Q: What does DFT-PBEsol give for Pb<sub>2</sub>SnTiO<sub>6</sub> [Fm-3m, no. 225] (-0.75% biaxial strain in the (001) plane)?
A: The D<sub>calc</sub> is 8.888 g cm⁻³, the mean NN distance is 2.124 Å, the minimum first-shell distance around Pb is 2.805 Å, the maximum distance from Pb to its first-shell neighbors is 2.824 Å and the out-of-plane strain normal to (001) is 0.603 %.

Task: estimate the WC result for NaTlO [P6<sub>3</sub>mc, no. 186] (-0.5% biaxial strain in the (0001) plane).
Answer: harmonic average of the effective mass of holes over crystal directions 1.523 mₑ